| compound | space group | case | method | volume per atom [A^3/atom] |
|---|---|---|---|---|
| rhombohedral Ta3C2 | R-3m | NM calculation | r2SCAN meta-GGA | 13 |